1. a-InGaZnO₄, O atom (bonded to 3 In and 1 Zn; 3.44 Å from the defect) at an O vacancy holding one H (charge -1; as H on metal; the missing O was bonded to 1 In, 2 Ga and 1 Zn; nearest metals Ga at 1.8 Å, Ga at 2.1 Å, In at 2.3 Å, Zn at 2.4 Å and In at 3.7 Å): LAK on r2SCAN geometries (remark: such values missed their lab check; a learned potential made the glass; metals trap two of the electrons, and in HSE06 such forms are almost never as stable as charge +1) ¹⁷O quadrupolar coupling constant C_Q 2.64 MHz